| formula | symmetry | case | theory | remark | substitution energy [eV] |
|---|---|---|---|---|---|
| Ta2VB6 | R-3m | Mo substituting for V, 1 in 4 | DFT-PBE | - | 1.31 |
| trigonal ordered In0.75Ga0.25Se0.75S0.25 | P3m1, no. 156 | substitutional Si on the In site (site 2 of 3), 1 in every 12 substituted | PET-OMat-S+D3(BJ) (machine-learned potential) | - | 0.95 |
| rhombohedral AlCu intermetallic | R-3m, no. 166 | substitutional Sn on the Al site, 1 in every 16 substituted | DFT-PBE | - | 1.00 |
| MgGa3 | P63/mmc | Al substituting for Mg, 1 in 6 | DFT-PBEsol | doubtful | 0.61 |